PW6B95-D3(BJ)//ωB97X-D3(BJ) run on product-side complex on the gas-phase ligand-exchange pathway from GaF₃ + Al(CH₃)₂Cl to GaClF₂ + Al(CH₃)₂F, multiplicity: singlet (remark: not checked against measurements) finished: 298 K enthalpy referenced to the isolated reactants = -235.8 kJ mol⁻¹
RPBE//r²SCAN+rVV10 run on monolayer MoS₂ with 2.9 × 10¹⁴ cm⁻² of its sulfur atoms replaced by chlorine, reaction S(surface) + HCl(g) + 1/2 H2(g) → Cl(surface) + H2S(g), 1.40 nm² surface cell (remark: not checked against measurements) finished: average ΔE of reaction over the coverage range from zero to the present coverage = 1.75 eV, mean energy change of the reaction on going from 1.4 nm⁻² to this coverage = 1.67 eV
r²SCAN-D4/SMD//B3LYP-D4 run on aqueous oxidation of the Si-H bond of Si(SiH3)(CH3)(OH)-H (a cluster model of silicon with carbon) by H2O2, extra explicit H2O: 3, etchant: 1 mol/L, reaction type: multistep oxidation (remark: this method missed its lab check) finished: complexation free energy at 25 °C (reactant complex minus separated reactants) = 17.8 kJ mol⁻¹, G_rel of the intermediate (adduct, 25 °C, separated reactants as reference) = 76.7 kJ mol⁻¹, ΔG(TS2) vs. separated reactants (O–H formation, Si–H and O–O scission, H transfer, 25 °C) = 81.4 kJ mol⁻¹, ΔG(separated reactants → product complex) at 25 °C = -429.1 kJ mol⁻¹
r²SCAN+rVV10 run on substitutional Cl on the S site in freestanding GaS monolayer (remark: a lower bound, as the guest's own compounds aren't counted; not checked against measurements) finished: formation energy of the neutral defect under Ga-rich conditions, with μ_Cl referenced to Cl₂ gas = -0.30 eV, formation energy of the neutral defect under S-rich conditions, with μ_Cl referenced to Cl₂ gas = 1.16 eV
r²SCAN+rVV10 run on HfCp(NMe2)3 adsorbed on α-cristobalite SiO2(101) with 4.9 single silanols per nm², coverage 0.61 per nm², intact finished: shortest H···N hydrogen-bond distance (surface O-H donor) = 1.57 angstrom, largest change in Hf–N bond distance upon adsorption = 0.083 angstrom, largest change in C–N bond distance upon adsorption = 0.022 angstrom, largest change in Hf–C bond distance upon adsorption = -0.019 angstrom
r²SCAN+rVV10 run on Ru(0001), with a quarter layer of O in hcp hollows (2×2), reaction BuSH → SBu* + H* (by S-H scission, on the surface's metal atoms; BuSH = butanethiol), 1.01 nm² cell finished: dTS(S–H) of the bond cleaved in the reaction = 1.69 angstrom, lower bound on the imaginary frequency along the reaction coordinate at the transition state = 748 1/cm, ΔZPE‡ relative to the separated reactants = -0.13 eV
HSE06 on r²SCAN+rVV10 geometries run on La substituting for Hf at the 180° domain wall on (110) in ferroelectric orthorhombic (Pca2_1) Hf₀.₅Zr₀.₅O₂, with the tetragonal pattern reversed and the polar layers in register, cations ordered in planes that alternate along c, charge -1, defect at (0, 0, 0) of the non-polar parent's cell, one defect per 74 Å² of wall (remark: not checked against measurements; uncorrected for its images' field, which can attract the wall) finished: magnitude of ΔE between the domains on either side of the wall = 0.003 eV
ωB97M(2)//PBE0-D3(BJ) run on gas-phase reaction Zn(C2H5)(hfac) → Zn(hfac) + C2H5, hfac: hexafluoroacetylacetonate (remark: not checked against measurements) finished: ΔH_rxn at 298 K = 288.1 kJ mol⁻¹
scalar-relativistic r²SCAN run on isolated neutral K–Au atom pair, b = 0 trajectory on the lowest electronic state found, as a function of relative translational energy (remark: not checked against measurements) finished: minimum approach distance at an energy of 1000 eV = 0.627 angstrom, minimum approach distance at an energy of 3000 eV = 0.4416 angstrom
rev-vdW-DF2 run on reaction CH₃CH(CH₃)O(a) → CH₃CHCH₃(a) + O(a) on Al-terminated γ-TiAl(110) finished: TS C···O distance (bond cleavage) = 2.13 angstrom, magnitude of the TS imaginary frequency with the slab atoms held fixed = 256 1/cm, Bader charge on the adsorbate in the transition state (net) = -1.31 e, zero-point vibrational energy correction to the forward reaction barrier = -0.13 eV
harmonic transition-state theory on RPBE//rev-vdW-DF2 run on the reaction RhCl3* + B* → RhCl2* + BCl* on Rh(111) finished: log10(kf/s⁻¹) at 200 °C, per site at unit coverages = 7.3, log10(kf/s⁻¹) at 300 °C, per site at unit coverages = 8.2, log10(kf/s⁻¹) at 400 °C, per site at unit coverages = 8.8, log10 of the site-normalized backward rate constant in s⁻¹ at unit coverages, 300 °C = 0.6
ωB97M-V//ωB97X-D3(BJ) run on gas-phase ion-pair formation e⁻ + Sn(iPr)(NMe2)3 → Sn(iPr)(NMe2)2⁺ + NMe2⁻ + e⁻ (remark: not checked against measurements) finished: thermochemical threshold at 0 K = 8.04 eV
r²SCAN ΔSCF run on monoclinic ZrO₂, As_O defect, charge +1, on the O site with 3 Zr at 2.05 to 2.16 Å, atom: Zr with 6 O at 2.09 to 2.25 Å and 1 As at 2.54 Å, 2.4 Å from the defect (remark: such values missed their lab check, which had only other elements; less sure, as charge may have moved towards the hole) finished: binding-energy shift of the Zr 3d photoemission peak from its position in the defect-free material = -0.64 eV, screening contribution to the Zr 3d binding-energy shift with respect to the pristine crystal = -0.40 eV
RPBE//rev-vdW-DF2 run on CHOH(ads) → CH(ads) + OH(ads) on Mo(321) finished: activation energy from the adsorbed reactant = 0.11 eV
ωB97M-V//ωB97X-D3(BJ) run on the gas-phase dissociative electron attachment e⁻ + BMe2Br → BMeBr⁻ + CH3 (remark: not checked against measurements) finished: thermochemical threshold at 0 K = 3.69 eV
r²SCAN+rVV10 run on initially bare Pt(111), after adsorbing 3.7 H per nm², 0.80 nm² cell (remark: r2SCAN+rVV10's magnetism here may be an artefact; this method missed its lab check on level shifts) finished: vacuum level relative to the Fermi level = 5.65 eV, work function shift with respect to the unmodified surface = -0.14 eV
r²SCAN+rVV10 run on 4H hexagonal BaZrO3, stress-free (remark: not checked against measurements; the 4H hexagonal cell's phonons weren't tested) finished: relative phase energy E − E(perovskite) = 707.5 meV per formula unit
LDA run on B-doped wurtzite Al₀.₆₇Sc₀.₃₃N with B on 16.7% of cation sites, no applied stress, one SQS realization with cell contents Al₂₄Sc₁₆B₈N₄₈ finished: stiffened longitudinal acoustic velocity along c = 8.30 km/s
r2SCAN run on AuAl₂ in Fm-3m, Auᵢ defect (remark: this method missed its lab check on diffusion in compounds) finished: migration energy ΔEm = 1.40 eV, Q (formation plus migration), stoichiometric crystal at 300 °C = 2.88 eV
PBE0-D3(BJ)//ωB97X-D3(BJ) run on the gas-phase dissociative electron attachment e⁻ + CuCp(PF3) → CuCp⁻ + PF3 (remark: not checked against measurements; a structure keeps a stray imaginary mode) finished: thermochemical threshold at 0 K = 1.07 eV
PBE0-D3(BJ)/SMD//B3LYP-D4 with no outer waters run on aqueous equilibrium [In(C2O4)2(H2O)2]⁻ + C2O4²⁻ ⇌ [In(C2O4)3]³⁻ + 2 H2O, ligand, in any protonation state: oxalate (remark: the same calculation in ωB97M-V/SMD missed its lab check; the method's mean absolute error on like measurements is 8.8 log units) finished: lg K for complex formation at 25 °C = 12.8
HSE06-D3(BJ)//r²SCAN+rVV10 run on amorphous Al₂O₃ film surface with an areal OH density of 7.2/nm², reaction [C5H7O2]* + Mo(cht)(CO)3 → [C5H7O2]Mo(cht)(CO)2* + CO (Mo(cht)(CO)3 = tricarbonyl(cycloheptatriene)molybdenum) at a full inhibitor layer of acetylacetone (enol) (bound by Hacac + OH* → C5H7O2* + H2O; 3.6 per nm²), less one molecule per cell,, 1.11 nm² supercell (remark: not checked against measurements; a lower path may exist; one patch of a glass that a learned potential made; the slab has a lower form; the top may be a constrained point on the way into the layer) finished: transition-state energy relative to the separated reactants = 2.11 eV
r2SCAN run on substitutional hydrogen on an oxygen site, H_O, in amorphous indium gallium zinc oxide (In:Ga:Zn = 2:1:2) (remark: a learned potential made the glass; not checked against measurements; the RPA puts such levels lower in energy; leaves out sites that trap nothing; some of its traps are shallow in r2SCAN, and may ionise in a larger cell) finished: site-to-site standard deviation of the +1/-1 thermodynamic transition level = 0.17 eV, SD of the (+1/-1) CTL over sites, with any downhill hop taken in both charge states = 0.23 eV
PBE0-D3(BJ) run on gaseous GaH2(iBu) finished: d(Ga-H), centre to ligand = 1.560 angstrom, d(Ga-C), centre to ligand = 1.965 angstrom, intrinsic atomic orbital charge on the central Ga = 0.57 e, net atomic charge of the central gallium atom by Bader partitioning = 1.21 e
PBEsol run on (42-63) twin in TaN (WC prototype) (remark: not checked against measurements; a lower structure may exist) finished: ideal work of separation = 4.08 J/m²
r2SCAN run on N at the coincidence interface of Ir(111) with Ta-terminated WC-type TaN(0001), one solute atom per 1.02 nm², matched at 16:13 surface cells, rotated by 13.9°, TaN strained by 2.7% and 2.7% (remark: this method missed its lab check; an idealized interface, with no sites tried inside the TaN; the host has moments that may be an artifact; the conductor would break within itself first) finished: Δ(2γ_int) per solute atom in the Rice-Wang model, solute on the Ir fracture surface (negative = embrittling) = 0.01 eV, change in work of separation per unit area (solute on the Ir fracture surface) = 0.00 J/m²
r²SCAN ΔSCF on r²SCAN+rVV10 geometries run on amorphous HfO2 with 6.7 OH per nm², C atom (bonded to 3 H and Si; one of 3 alike) of intact adsorbed SiHMe3, coverage 0.84 per nm² (remark: its lab check passed, but had no case like this; one small patch, and a learned potential made the glass) finished: BE(C 1s) relative to E_vac of the surface prior to adsorption (single-line experimental calibration) = 289.06 eV
PBEsol run on Pt_2 cluster on 1L-WS₂, adsorbed without reacting with the surface (remark: the same calculation in r2SCAN+rVV10 missed its lab check) finished: energy of the heaped or upright form less the flat-lying form = 0.69 eV
RPBE//r²SCAN+rVV10 run on clean wurtzite ZnO(10-10) surface, reaction ZnCl2(N2H4)* + N2H4(g) → ZnCl2(N2H4)2* at a top Zn atom (originally bonded to 3 O), 1.34 nm² surface cell (remark: not checked against measurements; a state may be metastable; the last uptake includes an O atom's return to its site) finished: energy of reaction for ligand uptake = -0.35 eV
rev-vdW-DF2//r²SCAN+rVV10 run on clean GaAs(001)-c(4×4)α, neutral Al atom on Ga's site, 1.28 nm² cell (remark: r2SCAN+rVV10 missed its lab check) finished: ΔE_seg (L9 → L1, surface layer), <0 favourable = 0.22 eV, segregation energy from the ninth atomic layer to the third atomic layer (negative if favourable) = 0.03 eV, segregation energy from the ninth atomic layer to the fifth atomic layer (negative if favourable) = 0.00 eV, segregation energy from the ninth atomic layer to the seventh atomic layer (negative if favourable) = 0.00 eV
PBEsol run on CuAl2 in I4/mcm, V on Cu's site (remark: not checked against measurements; it's magnetic in only some functionals) finished: E_f − E_f,min for V sites, Cu-rich limit bounded by zero native defect formation energy = 0.91 eV, E_f − E_f,min for V sites, Al-rich limit bounded by zero native defect formation energy = 0.00 eV, ΔEf relative to the most stable V site (midpoint chemical potentials) = 0.25 eV
HSE06 on r²SCAN geometries run on amorphous In-Zn oxide (In:Zn = 2:1), In atom (bonded to 6 O; 2.82 Å from the defect) at interstitial H (charge -1; as a hydroxyl; nearest metals Zn at 2.6 Å, In at 2.7 Å, In at 2.8 Å, Zn at 2.9 Å and In at 3.1 Å) (remark: such values missed their lab check, which had only other elements; a learned potential made the glass; it may ionize in a larger cell; metals trap two of the electrons, and in HSE06 such forms are almost never as stable as charge +1; the sign means little, as η is near 1) finished: indium-115 quadrupolar coupling C_Q = 196 MHz